the reaction Rh(EtCp)(chd)* + O* → Rh(chd)* + cyclo[C(CH2CH3)(O)CHCHCHCH]* on Rh(111) (chd: 1,3-cyclohexadiene) was studied in harmonic transition-state theory on rev-vdW-DF2 (remark: this method missed its lab check on barriers; the path may rise further; a lower path, on which other bonds change too, may exist; only an estimate, as no saddle converged), where its log₁₀(k1/s⁻¹), forward step, per site with θ = 1 for each adsorbed reactant, T = 200 °C equals 4.1, its log₁₀(k1/s⁻¹), forward step, per site with θ = 1 for each adsorbed reactant, T = 300 °C equals 5.5, its log₁₀(k1/s⁻¹), forward step, per site with θ = 1 for each adsorbed reactant, T = 400 °C equals 6.5 and its common logarithm of the rate constant of the back reaction in s⁻¹ per site, at 300 °C and unit coverages equals -3.0.
the reaction Al(EtCp)(CH3)* → Al(EtCp)* + CH3* on Al/Co-terminated CoAl(110) was studied in harmonic transition-state theory on r2SCAN+rVV10//rev-vdW-DF2 (remark: the same calculation in rev-vdW-DF2 missed its lab check on barriers; a much lower path may exist; the slab's lower magnetic state isn't used), where its log10 of the forward rate coefficient in s⁻¹ at 200 °C equals -4.5, its log10 of the forward rate coefficient in s⁻¹ at 300 °C equals -1.7, its log10 of the forward rate coefficient in s⁻¹ at 400 °C equals 0.2 and its common logarithm of the rate constant of the back reaction in s⁻¹ per site, at 300 °C and unit coverages equals -0.2.
Within harmonic transition-state theory on optB88-vdW//rev-vdW-DF2, the C54-TiSi2(111) surface step SiH2Cl2(a) → SiH2Cl(a) + Cl(a) (Si-terminated, 3.7 N(CH3)2/nm² preadsorbed) (surface cell area 1.36 nm²) (remark: the same calculation in rev-vdW-DF2 missed its lab check on clean surfaces' barriers; an adsorbed state may be short-lived; it may split as it lands; the layer rearranges into a higher form than its reference, and a lower one may exist) is found to have a log10 of the forward rate coefficient in s⁻¹ at 200 °C of 0.6, a log10 of the forward rate coefficient in s⁻¹ at 300 °C of 2.5 and a log10 of the forward rate coefficient in s⁻¹ at 400 °C of 3.8.
the TaN(10-11) surface reaction Ta(NH3)F3* → Ta(NH3)F2* + F* (ε phase, N-terminated slab) was studied in harmonic transition-state theory on RPBE//rev-vdW-DF2 (remark: the barrier may be too low, as DFT didn't follow the whole path), where its log10 of the forward rate coefficient in s⁻¹ at 200 °C equals 13.0, its log10 of the forward rate coefficient in s⁻¹ at 300 °C equals 13.1, its log10 of the forward rate coefficient in s⁻¹ at 400 °C equals 13.1 and its common logarithm of the rate constant of the back reaction in s⁻¹ per site, at 300 °C and unit coverages equals 5.4.